Calculated properties

1. gas-phase reaction MoF5 → MoF4 + F: ωB97M-V//PBE0-D3(BJ) enthalpy of reaction at 298 K 386.5 kJ mol⁻¹
2. polar orthorhombic (Pca21) Hf0.5Zr0.5O2 with La on 3.12% of the cation sites, Ga on 3.12% of the cation sites and compensating vacancies on 1.56% of the O sites, stress-free, one quasi-random Hf15Zr15LaGaO63 cell, uniform polarization reversal with the polar and spacer layers swapping roles: DFT-LDA (remark: not checked against measurements) reaction energy of polarization switching, E_final − E_initial, without dopant rearrangement 20.3 meV per formula unit, spontaneous polarization P_s (half the switched charge along c) 50.4 μC/cm2
3. bare (111) face of platinum, MoCl5 adsorbed on a full inhibitor layer of ethanol (bound by EtOH → C2H5O* + ½ H2; 4.2 per nm²), less one molecule per cell,, 1.67 nm² cell: transition-state theory on rev-vdW-DF2//r2SCAN+rVV10 (remark: not checked against measurements; with estimated vibrations) molecular desorption activation energy from the local Arrhenius slope at 400 °C 1.15 eV, log10 k_des (k_des in s⁻¹) for desorption of the intact molecule at 250 °C 7.1, log10 k_des (k_des in s⁻¹) for desorption of the intact molecule at 400 °C 9.6, log10 k_des (k_des in s⁻¹) for desorption of the intact molecule at 550 °C 11.1
4. HfO2(-111) (monoclinic, hydroxylated, terminal OH 2.3/nm², bridging OH 2.3/nm²), band of the O-H stretch of hydrogen-bonded OH bonded to two Hf (the lower in wavenumber of 2 such; one mode per cell) at the reacting site after the step O-H* + Hf(OMe)4 → O-Hf(OMe)3* + MeOH, 1.3 nm² cell: DFT (PBEsol) (remark: not checked against measurements; the product may have lower forms) surface-normal component of the infrared intensity per cell 17 km/mol
5. IGZO [P2/m, no. 10], interstitial oxygen, Ga and Zn ordered in rows, charge +1, spin 1/2, about Cs symmetry, nucleus: O with 1 Zn at 2.00 Å and 3 In at 2.15 to 2.18 Å, 3.8 Å from the atom with the most spin, mean of 2 alike: HSE06 hybrid DFT (remark: the state is in doubt) isotropic ¹⁷O HFCC -5.04 MHz, ¹⁷O dipolar hyperfine coupling T (A∥ = a_iso + 2T) -4.64 MHz, C_Q(¹⁷O) 0.92 MHz, asymmetry of the EFG tensor 0.63, Voronoi atomic spin population ρ 0.026 electrons, site-projected net spin of s character (PAW sphere) 0.001 electrons
6. Si(100)-(2×1), with one F on each dimer atom, recoil ejection of SiF from the surface, kick 25° from the outward normal at a random open azimuth to the group SiF as a whole, which has 3 Si-Si bonds to the surface and whose Si lies 1.51 Å below the highest atom, 1.18 nm² cell at 0 K, one trajectory after a recoil of 8.762 eV: r2SCAN molecular dynamics Δz(SiF, t = 10.4 fs) 0.55 Å, Δz(SiF, t = 20.09 fs) 1.00 Å, Δz(SiF, t = 33.67 fs) 1.51 Å, Δz(SiF, t = 52.88 fs) 2.07 Å, Δz(SiF, t = 70.94 fs) 2.51 Å, Δz(SiF, t = 95.08 fs) 3.00 Å
7. loss of a C atom from CCCHCHCC* to the Mo(110) surface, leaving CCHCHCC* + C*: RPBE//rev-vdW-DF2 activation energy from the adsorbed reactant 1.23 eV
8. stack of α-In2Se3-type In2S3 (fourfold side down), α-In2Se3-type In2S3 (fourfold side down) and α-In2Se3-type In2S3 (fourfold side up) (bottom to top) in AbBcA BcCaB CbAaC stacking, sites lettered from the bottom, anions in capitals: HSE06 on r2SCAN+rVV10 geometries (remark: not checked against measurements) fraction of the CBM probability density in layer 2 from the bottom 3 %, fraction of the CBM probability density in layer 3 from the bottom 0.00 %
9. niobium [Im-3m, no. 229], substitutional Ag (Nb site) at the 1/2⟨111⟩ dislocation of edge character, Burgers vector 1/2⟨111⟩, line along ⟨112⟩, glide plane (110), one defect per 8.0 Å of line: DFT (PBEsol) nearest-neighbor distance of Ag in the bulk 2.87 Å, Löwdin charge of Ag in the bulk 0.60 e
10. gas-phase reaction InH2(OiPr) → InH(OiPr) + H: a collision-limit estimate on ωB97M(2)//PBE0-D3(BJ) (remark: not checked against measurements) maximum possible log10 k∞ at 200 °C, k∞ in s⁻¹ -15.8, maximum possible log10 k∞ at 300 °C, k∞ in s⁻¹ -10.2, maximum possible log10 k∞ at 400 °C, k∞ in s⁻¹ -6.3
11. interstitial H near the interface of HfO2 on In-terminated InP(001), 1.5 Å into the InP from interface 2, the lower cation-terminated (001) face of InP against HfO2, bonded to 1 P at charge +1, bonded to 1 P at charge -1, Fermi level at the VBM of InP, against H2 molecules: HSE06 hybrid DFT (remark: one site in one model; not checked against measurements) E_form(q = +1) -1.08 eV, E_form(q = -1) 2.33 eV
12. gaseous Ge2H4⁻, doublet, anion of: digermene: ωB97X-D3(BJ) zero-point energy correction 0.732 eV, harmonic frequency of the softest vibrational mode 187 1/cm, highest harmonic vibrational frequency 1927 1/cm